1T-platinum disulphide, (10-10) biaxial strain, ε = -3%; GFN1-xTB (tight binding); energy difference ΔE with respect to the unstrained lattice: -69.88 meV atom⁻¹; average in-plane stress (tensile positive): 1.985 GPa
ordered Si0.5Ge0.5 [P21], uniaxially strained by -3% along [100]; Tersoff (force field); energy difference ΔE with respect to the unstrained lattice: 4.671 meV atom⁻¹; uniaxial stress σ (positive in tension): -2.437 GPa
TaNiGa [F-43m], (001) biaxial strain, ε = -1%; r2SCAN meta-GGA; energy difference ΔE with respect to the unstrained lattice: 3.247 meV atom⁻¹; average in-plane stress (tensile positive): -3.414 GPa
Ni3Sn4 [C2/m], shear strain of +3.6% between the [010] and [100] directions; PET-OMat-S (machine-learned potential); energy difference ΔE with respect to the unstrained lattice: 3.100 meV atom⁻¹; shearing stress: 1.519 GPa
TeSe2 [C2/m], uniaxially strained by +2% along [001]; rVV10; energy difference ΔE with respect to the unstrained lattice: 1.695 meV atom⁻¹; uniaxial stress σ (positive in tension): 0.981 GPa
MgCdZn2S4 [R3m], -3.6% uniaxial strain along [11-20], other dimensions held; SevenNet-l3i5 (machine-learned potential); energy difference ΔE with respect to the unstrained lattice: 8.621 meV atom⁻¹; uniaxial stress σ (positive in tension): -3.502 GPa
delafossite silver aluminium oxide [R-3m], (0001) biaxial strain, ε = +0.8%; OFR2; energy difference ΔE with respect to the unstrained lattice: 1.472 meV atom⁻¹; average in-plane stress (tensile positive): 2.861 GPa
Hf2ZrSnSe8 [P3m1], +3.6% shear strain between [11-20] and [0001]; r²SCAN+D3(BJ)-ATM; energy difference ΔE with respect to the unstrained lattice: 0.918 meV atom⁻¹; shearing stress: 0.313 GPa
SnB2TiS6 [R-3], +1% biaxial strain in the (0001) plane; GGA-PBEsol; energy difference ΔE with respect to the unstrained lattice: 1.338 meV atom⁻¹; average in-plane stress (tensile positive): 1.105 GPa
Sb2ScAlO6 [R3m], +2.25% shear strain between [1-100] and [0001]; r2SCAN meta-GGA; energy difference ΔE with respect to the unstrained lattice: 0.553 meV atom⁻¹; shearing stress: 0.599 GPa
AcHgO6I [P312], +1.5% biaxial strain in the (0001) plane; r²SCAN+D3(BJ); energy difference ΔE with respect to the unstrained lattice: 4.616 meV atom⁻¹; average in-plane stress (tensile positive): 3.162 GPa
RhPt2Sn [P4/mmm], uniaxially strained by +1.2% along [110]; PET-OMat-S (machine-learned potential); energy difference ΔE with respect to the unstrained lattice: 1.666 meV atom⁻¹; uniaxial stress σ (positive in tension): 2.679 GPa
alpha-dibismuth tritelluride, uniaxially strained by +3% along [11-20]; rVV10; energy difference ΔE with respect to the unstrained lattice: 4.225 meV atom⁻¹; uniaxial stress σ (positive in tension): 1.242 GPa
Ta2PtPd [Cmmm], +1.5% (001) biaxial strain, out-of-plane dimension fixed; r2SCAN meta-GGA (remark: doubtful); energy difference ΔE with respect to the unstrained lattice: 12.77 meV atom⁻¹
4H hexagonal metallic silver, (0001) biaxial strain, ε = -2%; GGA-PBEsol (remark: doubtful); energy difference ΔE with respect to the unstrained lattice: 9.457 meV atom⁻¹
Li2HgSiSe2Te2 [Fmm2], shear strain of +2.4% between the [010] and [100] directions; GGA-PBEsol; energy difference ΔE with respect to the unstrained lattice: 0.387 meV atom⁻¹; shearing stress: 0.195 GPa
monoclinic barium bismuth oxide [C2/m], (001) biaxial strain, ε = +2%; r2SCAN meta-GGA; energy difference ΔE with respect to the unstrained lattice: 7.482 meV atom⁻¹; average in-plane stress (tensile positive): 3.541 GPa
LuSb2O4Cl [P4/mmm], (100) biaxial strain, ε = +1.6%; MS0; energy difference ΔE with respect to the unstrained lattice: 2.020 meV atom⁻¹; average in-plane stress (tensile positive): 1.654 GPa
aluminium antimonide, uniaxially strained by -3% along [111]; PET-OMat-S (machine-learned potential); energy difference ΔE with respect to the unstrained lattice: 7.604 meV atom⁻¹; uniaxial stress σ (positive in tension): -2.702 GPa
Ga3AlAs2Sb2 [Pmm2], (100) biaxial strain, ε = -0.8%; GGA-PBEsol; energy difference ΔE with respect to the unstrained lattice: 1.308 meV atom⁻¹; average in-plane stress (tensile positive): -1.030 GPa
Hf4RhIn [P4/mmm], (001) biaxial strain, ε = +2.4%; HSE06 hybrid DFT (remark: doubtful); energy difference ΔE with respect to the unstrained lattice: 7.686 meV atom⁻¹
rhombohedral lanthanum aluminium oxide, (10-10) biaxial strain, ε = +0.8%; PET-MAD-S 1.6 (machine-learned potential); energy difference ΔE with respect to the unstrained lattice: 1.505 meV atom⁻¹; average in-plane stress (tensile positive): 2.884 GPa
ordered Sc0.5Al0.5N [P-4m2], +2% (001) biaxial strain, out-of-plane dimension fixed; WC; energy difference ΔE with respect to the unstrained lattice: 10.51 meV atom⁻¹; average in-plane stress (tensile positive): 6.517 GPa
tetragonal barium dioxide [I4/mmm], uniaxially strained by +0.75% along [110]; PBEsol+D3(BJ); energy difference ΔE with respect to the unstrained lattice: 0.353 meV atom⁻¹; uniaxial stress σ (positive in tension): 1.123 GPa